DFT results

Task: estimate the PBE0 result for Mg on Hf's site next to Ta on Hf's site in monoclinic HfO2 in P21/c (remark: the host may rearrange around Mg_Hf–Ta_Hf(+1)).
Answer: binding energy (positive if they attract) (Mg_Hf(0) + Ta_Hf(+1) → Mg_Hf–Ta_Hf(+1)) 0.20 eV